Simulation summary

[optB88-vdW//rev-vdW-DF2] HCOOH(ads) → COOH(ads) + H(ads) on Ru(10-15) with 1.2 nm⁻² of preadsorbed 2,3-dimethylbutadiene, 1.69 nm² cell, dmbd: 2,3-dimethylbutadiene (remark: the same calculation in rev-vdW-DF2 missed its lab check on clean surfaces' barriers; an adsorbed state may be short-lived): Ea from the adsorbed reactant = 0.45 eV
[optB88-vdW//rev-vdW-DF2] surface reaction NH3_ads → NH2_ads + H_ads on single-crystal Ir(100) (remark: the same calculation in rev-vdW-DF2 missed its lab check): Ea from the adsorbed reactant = 1.11 eV, Ea,app (from the gas-phase reactant) = -0.25 eV
[rev-vdW-DF2] reaction Ti(CH3)2Cp2* → Ti(CH3)2(Cp)* + (Cp)* on Si-terminated TiSi(210) (axes b < c < a) (remark: this method missed its lab check; DFT didn't follow the whole path; the saddle is mainly another motion than the bond's breaking): Ea from the adsorbed reactant = 1.27 eV, Ea,app (from the gas-phase reactant) = 0.19 eV
[optB88-vdW//rev-vdW-DF2] surface reaction SiH3CH3(ad) → SiH2CH3(ad) + H(ad) on the Si termination of tetragonal MoSi2(112) in the presence of preadsorbed Si (16.9 atoms per nm²), 1.24 nm² cell (remark: the same calculation in rev-vdW-DF2 missed its lab check on clean surfaces' barriers; the surface itself rearranges; the layer rearranges into a lower form than its reference; the layer has a lower arrangement that the search missed; counts from the reactant's rearranged layer): Ea from the adsorbed reactant = 0.35 eV
[r2SCAN+rVV10//rev-vdW-DF2] surface reaction CH3CH(CH3)O_ads → CH3C(CH3)O_ads + H_ads on single-crystal Pt(111) (remark: the same calculation in rev-vdW-DF2 missed its lab check): Ea from the adsorbed reactant = 0.34 eV
[r2SCAN+rVV10//rev-vdW-DF2] Al(N(CH3)2)2F* → Al(N(CH3)2)2* + F* on the Al/Ru-terminated RuAl(110) surface (remark: the same calculation in rev-vdW-DF2 missed its lab check; the slab's lower magnetic state isn't used): Ea from the adsorbed reactant = 1.51 eV, Ea,app (from the gas-phase reactant) = -1.75 eV
[RPBE//rev-vdW-DF2] the reaction AlI2* → AlI* + I* on Al/Cu-terminated θ-CuAl2(101): Ea from the adsorbed reactant = 0.30 eV
[r2SCAN+rVV10//rev-vdW-DF2] reaction Rh(CH2CHCHCH)(Cp)* → Rh(Cp)* + CH2CHCHCH* on Rh(100) (remark: the same calculation in rev-vdW-DF2 missed its lab check; an adsorbate's ring lies on the surface, and has nearly left its metal; the barrier may be too low, as DFT didn't follow the whole path): Ea from the adsorbed reactant = 0.96 eV
[RPBE//rev-vdW-DF2] the reaction NiCl2* → NiCl* + Cl* on Al-terminated Ni2Al3(10-11) (remark: it probably has a faster way to split): Ea from the adsorbed reactant = 0.12 eV, Ea,app (from the gas-phase reactant) = -4.44 eV
[rev-vdW-DF2] reaction Ni(cyclo[C(CHCH3)CHCHCHCH])(EtCp)* → Ni(EtCp)* + cyclo[C(CHCH3)CHCHCHCH]* on Ni/Si-terminated NiSi(010) (axes b < a < c) (remark: this method missed its lab check; an adsorbate's ring lies on the surface, and has nearly left its metal; the surface itself rearranges): Ea from the adsorbed reactant = 0.33 eV
[RPBE//rev-vdW-DF2] Al(CH3)3* → Al(CH3)2* + CH3* on (CH3)3CN/Mo(110) ((CH3)3CN precoverage = 2.9 nm⁻²), 1.75 nm² cell (remark: an adsorbed state may be short-lived; the reactant is unbound in this method, so this means little): Ea from the adsorbed reactant = 0.04 eV
[RPBE//rev-vdW-DF2] reaction Al(MeCp)Cl2* → Al(MeCp)Cl* + Cl* on Al-terminated D023-ZrAl3(110): Ea from the adsorbed reactant = 0.04 eV, Ea,app (from the gas-phase reactant) = -0.96 eV
[RPBE//rev-vdW-DF2] loss of one F atom from adsorbed CH3F to the surface, forming CH3* and F*, on Al-terminated NiAl(100) (remark: a structure isn't fully relaxed; the program warned about an electronic state): Ea from the adsorbed reactant = 0.26 eV, Ea,app (from the gas-phase reactant) = 0.26 eV
[RPBE//rev-vdW-DF2] reaction Rh(acac)3* → Rh(CH3C(O)CC(CH3)O)(acac)2* + H* on Al/Rh-terminated RhAl(110), acac: acetylacetonate (remark: the barrier may be far too high, as the path may not begin at the reactant's lowest pose; the reactant is unbound in this method, so this means little): Ea from the adsorbed reactant = 1.26 eV
[RPBE//rev-vdW-DF2] the reaction SiH3N(CH3)2* → SiH2N(CH3)2* + H* on Co/Si-terminated CoSi(100) precovered with 0.6 iPr-dad per nm², 1.56 nm² cell, iPr-dad: 1,4-diisopropyl-1,4-diazabutadiene (remark: it may split as it lands; the top lies below the separated reactants or products): Ea from the adsorbed reactant = -0.20 eV
[r2SCAN+rVV10//rev-vdW-DF2] reaction NiCp(NO)* → Ni(NO)* + (Cp)* on Ni-terminated δ-Ni2Si(100) (axes b < a < c) precovered with 7.6 H per nm², 1.05 nm² cell (remark: the same calculation in rev-vdW-DF2 missed its lab check on clean surfaces' barriers; the layer rearranges into a higher form than its reference, and a lower one may exist; the barrier may be too high, as the path starts above the reactants' lowest state): Ea from the adsorbed reactant = 1.49 eV